formula, space group, case, functional, remark, A(¹³C) principal value (smallest in magnitude) [MHz], principal ¹³C hyperfine coupling constant of intermediate magnitude [MHz], principal ¹³C hyperfine coupling constant of largest magnitude [MHz], core contribution to A_iso(¹³C) [MHz]
4H-carborundum, "P63mc, no. 186", "Rh_Si, 4H polytype, charge -1, spin 1, on the hexagonal site of Si, about Cs symmetry, nucleus: C with 3 Si at 1.83 to 1.84 Å and 1 Rh at 2.06 Å, 2.06 Å from the atom with the most spin", hybrid DFT (HSE06), the ground state is unsure, 3.34, 6.55, 26.5, -8.75